Computed values

[SevenNet-0 (machine-learned potential)] yttrium platinum silicide Y3Pt2Si3 (space group Cmcm), As at the Si position (As(Si)) (9-fold site), 1 in 18: substitution energy = -0.67 eV
[HSE06] HfCuSn intermetallic (space group I4/mmm): density of states within about 0.4 eV of the Fermi level = 0.276 states/eV per atom
[vdW-DF2] titanium nickel sulfide Ti3NiS6 (space group R-3), (11-20) surface, 11.5 Å film: density of states within about 0.2 eV of the Fermi level = 0.419 states/eV per atom
[PBEsol] iron cobalt germanide Fe2Co3Ge (space group P-3m1), Ni at the Fe position (Ni(Fe)) (site 2 of 3), 1 in 12: substitution energy = -0.03 eV
[r2SCAN+SOC] ordered Sc0.6Ga0.4N (space group Immm), (001) surface, 7.7 Å film (remark: doubtful: it includes the strain energy of another functional's geometry): surface energy = 2.80 J/m²
[HSE06] RbLi2InCl6 (space group R-3), (11-20) surface, 9.6 Å film: theoretical band gap = 4.74 eV
[SOGGA] Nb5Mo intermetallic (space group P4/mmm), (110) surface, 6.9 Å film: work function = 4.60 eV
[HISS] Mo3S2Se4 (space group Cm), sheet, 2 layers: mean electron effective mass = 0.41 electron masses